Computed values

[rev-vdW-DF2] atomic Cl on the Si-terminated tetragonal WSi2(112) surface, 1.2 chlorine atoms per square nanometre, energetically most favourable site: max. host atom displacement = 0.25 Å, host deformation energy = 0.03 eV
[ωB97M-V/SMD//B3LYP-D4 with no outer waters] aqueous species SnF₂(OH)₃(H₂O)⁻, octahedral, S = 0: Sn IAO atomic charge = 2.01 e, average IAO charge per F ligand = -0.71 e, average IAO charge per hydroxide ligand = -0.59 e, total IAO partial charge of the H₂O ligand = 0.16 e, most positive IAO partial charge among the hydrogen atoms = 0.436 e
[PBE0-D3(BJ)/SMD//B3LYP-D4] the aqueous cleavage of the Si-O bond of Si(CH2Cl)(OH)2-OSiH3 (a cluster model of a low-k film or a silane's monolayer) by water, 3 further explicit waters, in pure water, associative path (remark: this method missed its lab check; the change with temperature is unreliable): decadic logarithm of the Eyring–Polanyi rate per bond in s⁻¹ at 80 °C in neat water = -1.4, decadic logarithm of the Eyring–Polanyi rate per bond in s⁻¹ at 160 °C in neat water = -0.6
[transition-state theory on r2SCAN+rVV10] amorphous SiO₂ surface bearing 4.1 OH groups per nm², reaction [CHO2]* + HfCp(NMe2)3 → NMe2* + [CHO2]Hf(C5H5)(NMe2)2 (HfCp(NMe2)3 = (cyclopentadienyl)tris(dimethylamido)hafnium) at a full inhibitor layer of HCOOH (bound by HCOOH + OH* → CHO2* + H2O; 4.1 per nm²), less one molecule per cell,, 1.45 nm² slab cell, gas phase at 10 Pa (remark: not checked against measurements; from a constrained structure, not a true saddle; one patch of a glass that a learned potential made; the slab has a lower form; with estimated vibrations): log10 of the frequency factor for reaction of the adsorbed molecule in s⁻¹ at 250 °C = 10.2, base-10 logarithm of the unimolecular rate constant from the adsorbed state in s⁻¹ at 250 °C = 3.1
[r2SCAN-D4//PBE0-D3(BJ)] gas-phase reaction B(OtBu)3 + NH3 → B(NH2)(OtBu)2 + tBuOH (remark: not checked against measurements; the barrier from the reactants' complex may be much higher): one-step enthalpic barrier at 298 K, measured from the isolated reactants = 105.1 kJ mol⁻¹
[HSE06 (partly with r2SCAN force constants) + T-matrix and Boltzmann transport] β-silicon carbide, N_C, net charge +1 per defect, number density 1 x 10^20/cm^3, scattering by free charge carriers excluded (remark: the same calculation in r2SCAN missed its lab check on dopants that give free carriers; the change in the bonds probably reaches beyond the atoms calculated): LTC at 300 K with the defect modelled solely by its mass difference ΔM = 539 W/m·K
[B2GP-PLYP-D3(BJ)//ωB97X-D3(BJ)] dissociation of an isolated H₂NCH₂CH₂NH₂ molecule into NH₂CHCH₂NH₂ and H⁻ upon capture of a free electron, parent molecule: ethylenediamine (remark: not checked against measurements): thermodynamic threshold (T = 0 K) = 3.23 eV
[r2SCAN meta-GGA] amorphous oxide with a metal composition of In:Ga:Zn = 10:1:1, In atom (neighbours O at 1.98, 2.05, 2.08 and 2.10 Å; nearest metal Ga at 3.17 Å; 3.45 Å from the defect) at interstitial H (charge +1; as a hydroxyl; nearest metals In at 2.6 Å, In at 2.6 Å, Ga at 2.7 Å, In at 3.1 Å and Zn at 3.2 Å) (remark: such values missed their lab check, which had only other elements; a learned potential made the glass; the sign means little, as η is near 1): quadrupole coupling constant C_Q of ¹¹⁵In = 225 MHz, η (EFG) = 0.99
[LAK ΔSCF on r2SCAN geometries] glassy InGaZnO₄, In atom (with a share of the trapped electrons; neighbours O at 2.09, 2.18, 2.28 and 2.44 Å; nearest metal Zn at 2.54 Å; 4.86 Å from the defect) at an O vacancy holding one H (charge -1; as H on metal; the missing O was bonded to 1 Ga and 3 Zn; nearest metals Zn at 1.8 Å, Zn at 1.9 Å, Zn at 2.0 Å, Ga at 3.0 Å and In at 3.3 Å) (remark: not checked against measurements; a learned potential made the glass; it may ionize in a larger cell; metals trap two of the electrons, and in HSE06 such forms are almost never as stable as charge +1; without the cell's charged background, about 0.2 eV higher per unit of positive charge): core-electron binding energy shift ΔCEBE of In 3d from the In mean in the defect-free film = -0.82 eV
[rev-vdW-DF2] reaction Ir(cod)(Cp)* + O* → Ir(cyclo[CCHCHCHCH])(cod)* + OH* on Ir(111), cod: 1,5-cyclooctadiene (remark: this method puts whole depositions too far uphill): surface reaction energy ΔE, each adsorbate in its own cell = -2.56 eV
[RPBE] dihafnium silicide (I4/mcm), hafnium-on-silicon-site plus silicon monovacancy pair (remark: the same calculation in r2SCAN missed its lab check on diffusion in compounds): effective defect formation energy in the stoichiometric compound at 300 °C = 5.31 eV
[r2SCAN meta-GGA] nickel monoaluminide (Pm3̄m), isolated [111] nanowire with a diameter of 0.85 nm, made, 24 atoms per unit cell, composition Al₁₂Ni₁₂ (remark: not checked against measurements): energy per atom relative to the bulk crystal at 0 K = 0.743 eV per atom, (E − E_bulk)/A at 0 K (A the nominal surface area) = 2.16 J m-2
[transition-state theory on r2SCAN+rVV10] amorphous MoO₃ with 4.1 OH/nm² (model of the native oxide on Mo), reaction O-[C3H9Si]* + HfCl4 → O-HfCl3* + [C3H9Si]Cl at a full inhibitor layer of (dimethylamino)trimethylsilane (bound by SiMe3(NMe2) + H* → SiC3H9* + C2H7N; 2.7 per nm²), 1.46 nm² slab cell, gas phase at 10 Pa (remark: not checked against measurements; an unconfirmed saddle; one patch of a glass that a learned potential made; with estimated vibrations): log10 of the frequency factor for reaction of the adsorbed molecule in s⁻¹ at 250 °C = 13.1, base-10 logarithm of the unimolecular rate constant from the adsorbed state in s⁻¹ at 250 °C = -1.7
[harmonic transition-state theory on optB88-vdW//rev-vdW-DF2] elementary step CH₃OH* → CH₂OH* + H* on Si-terminated MoSi₂(101̄1) (hexagonal phase) (remark: the same calculation in rev-vdW-DF2 missed its lab check on barriers; the surface itself rearranges): log10 of the site-normalized backward rate constant in s⁻¹ at unit coverages, 300 °C = -1.4
[transition-state theory on CCSD(T)//PBE0-D3(BJ)] gas-phase reaction InMe2(dmp) + HF → InMe2F + NMe2Pr, dmp: 3-dimethylaminopropyl (remark: not checked against measurements; the barrier from the reactants' complex may be much higher): log10 of the pseudo-first-order rate coefficient (s⁻¹) at 200 °C under 100 Pa of the co-reactant = -1.2, log10 of the pseudo-first-order rate coefficient (s⁻¹) at 300 °C under 100 Pa of the co-reactant = -0.5, log10 of the pseudo-first-order rate coefficient (s⁻¹) at 400 °C under 100 Pa of the co-reactant = 0.0
[r2SCAN meta-GGA] the Σ3 (111)[1-10] symmetric tilt grain boundary in CsCl-type RuAl (remark: not checked against measurements): work of separation (W_sep) = 4.41 J m-2
[DFT-LDA] WS₂/MoS₂/WS₂ trilayer with AbA BcB AbA stacking (bottom to top), registry given bottom first, anions in caps, strained to a shared lattice constant a (remark: not checked against measurements): E_VBM − E_vac (top side) = -5.356 eV, conduction band edge with respect to the vacuum level above the slab = -4.306 eV
[r2SCAN with spin–orbit coupling] Y2Ni12As7 (P-6), r2SCAN structure: ⟨v_F⟩ = 2.19 ×10⁵ m/s
[r2SCAN ΔSCF on r2SCAN+rVV10 geometries] Si₃N₄(0001) (β phase, NH₂: 6.0 nm⁻², NH: 6.0 nm⁻²), Hf atom (in C12H30HfN3; bonded to 3 N, and to 2 N of the surface) of the adsorbed product of the step N-H* + Hf(NEt2)4 → N-Hf(NEt2)3* + HNEt2, adsorbed at an areal density of 0.67/nm² (remark: not checked against measurements; the product may have lower forms; less sure for a transition metal in a compound): core-level Hf 4f7/2 binding-energy shift (relative to Hf bonded to 4 N in gaseous Hf(NEt2)4) = -0.72 eV, initial-state part of the Hf 4f7/2 shift (relative to Hf bonded to 4 N in gaseous Hf(NEt2)4) = 0.08 eV, final-state (screening) part of the Hf 4f7/2 shift (relative to Hf bonded to 4 N in gaseous Hf(NEt2)4) = -0.80 eV
[DFT (PBEsol)] α-hafnium diantimonide, at the r2SCAN equilibrium geometry, lattice constants ordered c < a < b: ρλ along the a axis at constant λ = 139 ×10⁻¹⁶ Ω m², ρ₀λ product along b (constant mean free path approximation) = 55.8 ×10⁻¹⁶ Ω m², product of bulk resistivity and electron mean free path for current along c, with constant mean free path = 69.6 ×10⁻¹⁶ Ω m², resistivity-mean free path product ρλ in the constant-λ approximation (from the orientationally averaged conductivity) = 76.0 ×10⁻¹⁶ Ω m²
[scalar-relativistic r2SCAN] free pair of neutral technetium and tungsten atoms, lowest electronic state found, unrestricted calculation: net number of unpaired electrons at 0.35 Å = 1, net number of unpaired electrons at 0.45 Å = 3, net number of unpaired electrons at 0.5 Å = 3, net number of unpaired electrons at 0.6 Å = 3, net number of unpaired electrons at 0.7 Å = 3, net number of unpaired electrons at 0.8 Å = 3
[r2SCAN meta-GGA] indium phosphide (F4̄3m), boron on an indium site at an antiphase domain boundary lying on (110), after a lateral shift from the ideal structure, charge state 0 (remark: not checked against measurements; the reference site may not be converged): ΔE_seg (site adjacent to the fault plane, nearest position, negative = segregation favored) = -0.299 eV
[r2SCAN meta-GGA] HZO (Pc), Pt_Hf, spin magnetic moments of 0 and 1 μB in charge states -2 and -3, respectively, metastable in charge state -2 (remark: it has rearranged away from the named sites; one charge is never the lowest (negative U)): mass-weighted displacement ΔQ between charge states -2 and -3 = 4.06 amu^½ Å, largest atomic displacement between the -2 and -3 charge states = 0.55 Å
[transition-state theory on ωB97M-V//r2SCAN+rVV10] amorphous HfO₂ surface bearing 6.7 OH groups per nm², reaction Hf(NEtMe)4 → HfC12H32N4(H)* (in which the surface's O-H bond parts, with what it took from the surface in brackets; Hf(NEtMe)4 = tetrakis(ethylmethylamido)hafnium) at a full inhibitor layer of acetylacetone (enol) (bound by Hacac + OH* → C5H7O2* + H2O; 3.3 per nm²), less one molecule per cell,, 1.19 nm² slab cell, gas phase at 10 Pa (remark: not checked against measurements; a product has no bond to the surface, and might desorb; crowded by its periodic images; one patch of a glass that a learned potential made; the product can fall back, so it assumes a further step that takes 1 s; with estimated vibrations): log10 of the net turnover frequency in s⁻¹ at 150 °C, neglecting competing reactions = -20.4, log10 of the net turnover frequency in s⁻¹ at 250 °C, neglecting competing reactions = -20.4, log10 of the net turnover frequency in s⁻¹ at 350 °C, neglecting competing reactions = -20.4
[r2SCAN meta-GGA] O interstitial in amorphous In-Ga-Zn-O (In:Ga:Zn = 1:4:1), at a site where it rests at charge 0 as a peroxide ion, with O bonded to In at 2.17 Å, In at 2.23 Å, and O bonded to Ga at 1.93 Å, Ga at 2.02 Å (remark: a learned potential made the glass; not checked against measurements, and a related check on crystals missed; one site in one model): trap level E_t − E_v (0/2-) = 0.78 eV
[r2SCAN + transition-state theory] an O vacancy holding one H in amorphous In-Ga-Zn oxide (In:Ga:Zn = 1:1:2), mean over sites (remark: a learned potential made the glass; not checked against measurements): base-10 logarithm of the transition-state-theory rate (per second) for metal-bound H to hydroxyl conversion over the lowest barrier, q = +1, 100 °C = -1.2, base-10 logarithm of the transition-state-theory rate (per second) for metal-bound H to hydroxyl conversion over the lowest barrier, q = +1, 250 °C = 2.9, base-10 logarithm of the transition-state-theory rate (per second) for metal-bound H to hydroxyl conversion over the lowest barrier, q = +1, 400 °C = 5.2
[CCSD(T)//ωB97X-D3(BJ)] gas-phase dissociation GaMe2(NH2) → GaMe2 + NH2 (remark: not checked against measurements): dissociation energy at 0 K = 4.06 eV
[PBE0-D3(BJ)] the gas-phase reaction NbCl4Br → NbCl4 + Br: d(Nb-Br) to the leaving ligand in the reactant = 2.413 Å, total WMBO to the leaving ligand = 1.10, k_rel (relaxed force constant) of the bond undergoing dissociation = 185 N/m, net charge on the dissociating ligand in the undissociated reactant from Bader analysis = -0.41 e, electronic bond dissociation energy without fragment relaxation = 342 kJ mol⁻¹
[PBEsol ΔSCF on r2SCAN geometries] amorphous ZrO2 between TiN(001) electrodes with 5.2 more O per nm², Zr atom (bonded to 7 O at 2.02 to 2.43 Å; 3.3 Å into the amorphous ZrO2 from the electrode's outer plane) in a stack (remark: atoms' shifts narrowly missed their lab check; one small model of the interface; a final state screened by an electron from the metal, up to 1 eV under the poorly screened one; the shift's zero is unsure by a few tenths of an eV): Zr 3d XPS chemical shift referenced to the average binding energy of amorphous ZrO₂ sites 3 to 5.5 Å from the metal = 0.13 eV, Zr 3d ΔBE (initial state only, vs. the a-ZrO₂ average taken 3–5.5 Å from the metal) = 0.32 eV, total minus initial-state Zr 3d core-level shift (both relative to the mean line in amorphous ZrO₂ at 3 to 5.5 Å from the metal) = -0.19 eV
[r2SCAN meta-GGA] an O vacancy near the interface of HfSiO4 on Si(001), 0.4 Å into the amorphous HfSiO4 from interface 1, the upper (001) face of Si against HfSiO4, total charge +1, reaction: H in the O vacancy → the vacancy + H on a nearby anion (remark: one path at one site in one model; the products have a lower arrangement; not checked against measurements): reverse barrier = 0.34 eV, reaction energy (negative = exothermic) = 1.56 eV
[r2SCAN meta-GGA] amorphous Ga-Zn oxide (Ga:Zn = 2:1), O atom (bonded to 2 Ga and 1 Zn; 3.88 Å from the defect) at interstitial H (charge +1; as a hydroxyl; nearest metals Ga at 2.4 Å, Ga at 2.5 Å, Zn at 2.8 Å, Zn at 2.9 Å and Zn at 3.3 Å) (remark: such values missed their lab check; a learned potential made the glass; includes a lasting rearrangement of the glass): oxygen-17 quadrupolar coupling C_Q = 5.50 MHz, η (EFG) = 0.43
[RPBE//rev-vdW-DF2] W(CH3)2(CH) adsorbed on W(110) (remark: the same calculation in rev-vdW-DF2 missed its lab check): ΔE_f (vs. W(s), CH₄(g), H₂(g)) = 2.26 eV